First-principles data

At the rev-vdW-DF2 level, a neutral vacant zinc site (Va<sub>Zn</sub>) (site 5 of 7) in ordered Mg<sub>0.125</sub>Zn<sub>0.875</sub>O in Cm, #8 (32-atom cell, from the pure elements) (remark: doubtful: it includes the strain energy of another functional's geometry) shows a defect formation enthalpy ΔH<sub>f</sub> of 5.63 eV.
At the optB86b-vdW level, a neutral Ta-on-Pd antisite in Ta2Pd in Fmmm (27-atom cell, Ta-rich) (remark: doubtful: it includes the strain energy of another functional's geometry) shows a defect formation enthalpy ΔH<sub>f</sub> of 1.01 eV.
According to r2SCAN, a neutral hydrogen interstitial (H<sub>i</sub>) in Hf<sub>6</sub>NiSe<sub>2</sub> in P31m, #157 (27-atom cell, from the pure elements) has a defect formation enthalpy ΔH<sub>f</sub> of -0.21 eV.
According to r2SCAN, a neutral vacant cesium site (Va<sub>Cs</sub>) in CsGaBiH in P3m1, #156 (36-atom cell, from the pure elements) (remark: doubtful) has a defect formation enthalpy ΔH<sub>f</sub> of 2.19 eV.
At the r2SCAN level, a neutral vacant nitrogen site (Va<sub>N</sub>) (site 3 of 3) in ordered W<sub>0.875</sub>Mo<sub>0.125</sub>N in P2, #3 (32-atom cell, from the pure elements) shows a defect formation enthalpy ΔH<sub>f</sub> of -0.09 eV.
At the LDA level, a neutral Te interstitial in Hf2TaSe3Te3 in P3m1 (36-atom cell, from the pure elements) (remark: doubtful: it includes the strain energy of another functional's geometry) shows a defect formation enthalpy ΔH<sub>f</sub> of 1.25 eV.
According to HSE06, a neutral native copper interstitial (Cu<sub>i</sub>) in Cu<sub>4</sub>GaP<sub>10</sub> in R3m, #160 (30-atom cell, from the pure elements) (remark: doubtful: it includes the strain energy of another functional's geometry) has a defect formation enthalpy ΔH<sub>f</sub> of -0.35 eV.
According to SevenNet-l3i5 (machine-learned potential), a neutral vacant aluminum site (Va<sub>Al</sub>) (2-fold site) in RhAl<sub>5</sub> in I4/mcm, #140 (48-atom cell, Al-rich) has a defect formation enthalpy ΔH<sub>f</sub> of 0.88 eV.
At the LDA level, a neutral vacant indium site (Va<sub>In</sub>) (site 2 of 7) in In<sub>7</sub>PAsSb<sub>5</sub> in P1, #1 (28-atom cell, from the pure elements) (remark: doubtful: it includes the strain energy of another functional's geometry) shows a defect formation enthalpy ΔH<sub>f</sub> of 2.74 eV.
At the r2SCAN level, a neutral native cesium interstitial (Cs<sub>i</sub>) in CsLiHgSe<sub>2</sub> in C2/m, #12 (30-atom cell, from the pure elements) shows a defect formation enthalpy ΔH<sub>f</sub> of 1.68 eV.
At the LDA level, a neutral vacant sulfur site (Va<sub>S</sub>) (site 6 of 6) in CdZn<sub>7</sub>S<sub>6</sub>Te<sub>2</sub> in P3m1, #156 (48-atom cell, from the pure elements) (remark: doubtful: it includes the strain energy of another functional's geometry) shows a defect formation enthalpy ΔH<sub>f</sub> of 4.29 eV.
According to HSE06, a neutral P-on-N antisite (next to 2 Al and 2 In) in In5Al2N2P5 in Imm2 (28-atom cell, from the pure elements) (remark: doubtful: it includes the strain energy of another functional's geometry) has a defect formation enthalpy ΔH<sub>f</sub> of -0.95 eV.
According to r2SCAN, a neutral vacant yttrium site (Va<sub>Y</sub>) in lanthanum yttrium oxide in P-6m2, #187 (30-atom cell, from the pure elements) has a defect formation enthalpy ΔH<sub>f</sub> of 12.93 eV.
According to PBEsol, a neutral antimony antisite on the iridium site (Sb<sub>Ir</sub>) (4-fold site) in Sr<sub>2</sub>MgIr<sub>3</sub>Sb<sub>4</sub> in P-4m2, #115 (30-atom cell, from the pure elements) has a defect formation enthalpy ΔH<sub>f</sub> of -0.05 eV.
At the HSE06 level, a neutral vacant arsenic site (Va<sub>As</sub>) (site 4 of 4) in Ga<sub>4</sub>Al<sub>3</sub>As<sub>7</sub> in C2, #5 (56-atom cell, from the pure elements) (remark: doubtful: it includes the strain energy of another functional's geometry) shows a defect formation enthalpy ΔH<sub>f</sub> of 4.31 eV.
According to PBEsol, a neutral vacant germanium site (Va<sub>Ge</sub>) (site 2 of 7) in SnGe<sub>13</sub> in Imm2, #44 (28-atom cell, Ge-rich) has a defect formation enthalpy ΔH<sub>f</sub> of 1.59 eV.
According to r2SCAN+SOC, a neutral vacant antimony site (Va<sub>Sb</sub>) (next to 3 Sc and 3 Y) in Y<sub>5</sub>Sc<sub>3</sub>Sb<sub>8</sub> in R-3m, #166 (32-atom cell, from the pure elements) (remark: doubtful: it includes the strain energy of another functional's geometry) has a defect formation enthalpy ΔH<sub>f</sub> of 3.43 eV.
At the HSE06 level, a neutral vacant scandium site (Va<sub>Sc</sub>) (4-fold site) in Sc<sub>4</sub>SbS<sub>2</sub> in P2<sub>1</sub>/m, #11 (28-atom cell, from the pure elements) (remark: doubtful: it includes the strain energy of another functional's geometry) shows a defect formation enthalpy ΔH<sub>f</sub> of 1.42 eV.
At the r2SCAN level, a neutral fluorine interstitial (F<sub>i</sub>) in Ca<sub>4</sub>GeSe<sub>5</sub> in I4, #79 (30-atom cell, from the pure elements) shows a defect formation enthalpy ΔH<sub>f</sub> of -2.59 eV.
At the r2SCAN+D3(BJ) level, a neutral zirconium antisite on the vanadium site (Zr<sub>V</sub>) in ZrVRh<sub>6</sub> in P4/mmm, #123 (32-atom cell, from the pure elements) shows a defect formation enthalpy ΔH<sub>f</sub> of -1.10 eV.
At the r2SCAN level, a neutral Rh vacancy in ScRhIn5 in P4/mmm (28-atom cell, from the pure elements) shows a defect formation enthalpy ΔH<sub>f</sub> of 1.76 eV.
At the PET-OMat-S (machine-learned potential) level, a neutral vacant ruthenium site (Va<sub>Ru</sub>) (next to 4 Al, 1 Nb and 3 Ti) in Ti<sub>2</sub>NbRu<sub>6</sub>Al<sub>3</sub> in C2/m, #12 (24-atom cell, from the pure elements) shows a defect formation enthalpy ΔH<sub>f</sub> of 2.33 eV.
According to r2SCAN, a neutral native iridium interstitial (Ir<sub>i</sub>) in Y<sub>2</sub>IrRh<sub>3</sub>Ge<sub>4</sub> in P-4m2, #115 (30-atom cell, from the pure elements) has a defect formation enthalpy ΔH<sub>f</sub> of 2.17 eV.
At the LDA level, a neutral arsenic antisite on the aluminum site (As<sub>Al</sub>) in Al<sub>2</sub>AsBi in I-42d, #122 (32-atom cell, from the pure elements) (remark: doubtful: it includes the strain energy of another functional's geometry) shows a defect formation enthalpy ΔH<sub>f</sub> of 1.54 eV.
At the HSE06 level, a neutral vacant oxygen site (Va<sub>O</sub>) in Ca<sub>3</sub>RhFeO<sub>6</sub> in R-3c, #167 (44-atom cell, from the pure elements) shows a defect formation enthalpy ΔH<sub>f</sub> of 3.60 eV.
According to HSE06, a neutral Ge-on-Te antisite in SnGe5Se5Te in P3m1 (48-atom cell, from the pure elements) (remark: doubtful: it includes the strain energy of another functional's geometry) has a defect formation enthalpy ΔH<sub>f</sub> of 1.20 eV.
According to r2SCAN+D4, a neutral vacant aluminum site (Va<sub>Al</sub>) in aluminate sodalite Cd<sub>4</sub>Al<sub>6</sub>O<sub>12</sub>S (46-atom cell, from the pure elements) has a defect formation enthalpy ΔH<sub>f</sub> of 14.00 eV.
At the AM05 level, a neutral vacant germanium site (Va<sub>Ge</sub>) (site 1 of 3) in Sn<sub>7</sub>Ge<sub>3</sub>Si<sub>4</sub> in P1, #1 (42-atom cell, from the pure elements) (remark: doubtful: it includes the strain energy of another functional's geometry) shows a defect formation enthalpy ΔH<sub>f</sub> of 1.77 eV.
At the PBEsol level, a neutral vacant rhodium site (Va<sub>Rh</sub>) in VRh<sub>3</sub> in P6<sub>3</sub>/mmc, #194 (24-atom cell, V-rich) shows a defect formation enthalpy ΔH<sub>f</sub> of 2.20 eV.
According to HSE06, a neutral Bi interstitial in Ca2Zn2Bi3 in P-1 (28-atom cell, from the pure elements) (remark: doubtful: it includes the strain energy of another functional's geometry) has a defect formation enthalpy ΔH<sub>f</sub> of 1.99 eV.
At the HSE06 level, a neutral vacant nitrogen site (Va<sub>N</sub>) (site 2 of 5) in Zr<sub>5</sub>V<sub>2</sub>C<sub>2</sub>N<sub>5</sub> in P1, #1 (28-atom cell, from the pure elements) (remark: doubtful: it includes the strain energy of another functional's geometry) shows a defect formation enthalpy ΔH<sub>f</sub> of 2.54 eV.
At the r2SCAN level, a neutral S vacancy (next to 3 Cd and 1 Mg) in Mg2Cd2S3Te in R3m (32-atom cell, from the pure elements) shows a defect formation enthalpy ΔH<sub>f</sub> of 3.70 eV.